Calculated properties

rhombohedral LiLa2FeO6 (R-3) was studied in DFT-HSE06 (remark: not the ground state), where its hole effective mass (harmonic mean over directions) equals 1.561 m0 and its maximum local spin moment equals 2.712 μ_B.
Within GLLB-SC, orthorhombic Li9BiSb2 (Immm) (ε_biax = +0.75% in the (001) plane) is found to have a hole effective mass (harmonic mean over directions) of 0.283 m0.
rhombohedral CdSc4P4Se (R3m) was studied in DFT-r2SCAN, where its hole effective mass (harmonic mean over directions) equals 2.334 m0.
monoclinic Bi7SbSe12 (Pm) was studied in rev-vdW-DF2 (remark: doubtful), where its hole effective mass (harmonic mean over directions) equals 1.416 m0.
monoclinic Mn2GeCl6 (C2/m) was studied in rVV10 (remark: doubtful), where its hole effective mass (harmonic mean over directions) equals 2.113 m0.
Y2Zr2S7 (C2/m) was studied in DFT-PBEsol, where its hole effective mass (harmonic mean over directions) equals 0.638 m0.
monoclinic Zn2GeSn3O6 (Cm) was studied in HLE16, where its hole effective mass (harmonic mean over directions) equals 1.892 m0.
orthorhombic Nb2MoO8 (Cmm2) (pressure: 5 GPa) was studied in GLLB-SC, where its hole effective mass (harmonic mean over directions) equals 2.420 m0.
Within DFT-r2SCAN, monoclinic Ca2CdO3 (C2/m) is found to have a hole effective mass (harmonic mean over directions) of 1.397 m0 and an energy relative to the Immm ordering of 1.129 meV/atom.
trigonal LaGaN2 (P3121) was studied in mBJ, where its hole effective mass (harmonic mean over directions) equals 1.418 m0.
SrAl2HfO6 (R32) was studied in optB88-vdW (remark: doubtful), where its hole effective mass (harmonic mean over directions) equals 1.978 m0.
LiZnCdGaSe4 (I-4) (+0.75% biaxial strain in the (110) plane) was studied in DFT-r2SCAN, where its hole effective mass (harmonic mean over directions) equals 0.411 m0, its strain energy equals 0.783 meV/atom and its mean in-plane stress σ_∥ (positive = tensile) equals 0.623 GPa.
Within mBJ+SOC, cubic MgTiIrAl (F-43m) is found to have a hole effective mass (harmonic mean over directions) of 0.942 m0.
Within HSE06+D3(BJ), triclinic C4H4TlI3N2 (P-1) (pressure: 2 GPa) (remark: doubtful) is found to have a hole effective mass (harmonic mean over directions) of 3.388 m0.
Within DFT-r2SCAN, orthorhombic Cu3BrI2 (Imm2) is found to have a hole effective mass (harmonic mean over directions) of 0.554 m0, a G_H of 14.54 GPa, a modulus of elasticity (Hill average) of 39.37 GPa, a Poisson's ratio (Voigt–Reuss–Hill average) of 0.354 and an aggregate compressional wave velocity V_P of 3.377 km/s.
monoclinic C2H12Ga2N2 (P21/c) (pressure: 0.5 GPa) was studied in r2SCAN+D3(BJ) (remark: doubtful), where its hole effective mass (harmonic mean over directions) equals 2.133 m0.
Within N12, orthorhombic C2N2S2Se (Pnma) (pressure: 0.5 GPa) is found to have a hole effective mass (harmonic mean over directions) of 2.379 m0.
Within PBEsol+D3(BJ), tetragonal Mg2SeS (P-4m2) (under uniaxial strain of -1% in the [100] direction) (remark: doubtful) is found to have a hole effective mass (harmonic mean over directions) of 0.605 m0.
ScBi2O4Cl (P4/mmm) was studied in DFT-PBEsol, where its hole effective mass (harmonic mean over directions) equals 0.843 m0, its G_H equals 43.21 GPa, its modulus of elasticity (Hill average) equals 110.4 GPa, its C11 equals 185.1 GPa and its C12 equals 110.4 GPa.
Within DFT-r2SCAN, orthorhombic BeMg3SeTe3 (Amm2) is found to have a hole effective mass (harmonic mean over directions) of 0.438 m0, a G_H of 18.21 GPa, a modulus of elasticity (Hill average) of 48.14 GPa, a Poisson's ratio (Voigt–Reuss–Hill average) of 0.322 and an aggregate compressional wave velocity V_P of 4.215 km/s.
monoclinic C24H16 (P21) was studied in r2SCAN+D3(BJ) (remark: doubtful: the cell isn't fully relaxed), where its hole effective mass (harmonic mean over directions) equals 3.220 m0.
trigonal Sr3Ga3Ge2TaO14 (P321) was studied in r2SCAN+D3(BJ) (remark: doubtful), where its hole effective mass (harmonic mean over directions) equals 3.290 m0.
Within DFT-PBEsol, keatite (silica) (under uniaxial strain of -0.75% in the [001] direction) (remark: doubtful) is found to have a hole effective mass (harmonic mean over directions) of 3.382 m0.
CaGa2S4 (I4/m) was studied in mBEEF (remark: doubtful), where its hole effective mass (harmonic mean over directions) equals 0.903 m0.